Computed values

DFT-LDA run on polar orthorhombic (Pca21) Hf0.5Zr0.5O2 with Ni on 6.25% of the cation sites and compensating vacancies on 3.12% of the O sites, stress-free, one quasi-random Hf15Zr15Ni2O62 cell (remark: not checked against measurements; the gap is narrow, which makes responses unsure) finished: average ion-clamped dielectric constant ε_∞ = 5.42
r2SCAN + Boltzmann transport with a constant relaxation time run on delta-Ga, r2SCAN-optimized geometry (remark: this method missed its lab check on Hall coefficients for a constant mean free path; the mean Hall coefficient's sign depends on the scattering that is assumed) finished: ordinary low-field Hall coefficient R_H for B ∥ a at 295 K (negative for electrons) = 0.348 ×10⁻¹⁰ m³/C, low-field ordinary Hall coefficient R_H at 295 K for B ∥ c = 1.72 ×10⁻¹⁰ m³/C, low-field ordinary Hall constant at 295 K, averaged over field directions (positive if hole-like) = 0.806 ×10⁻¹⁰ m³/C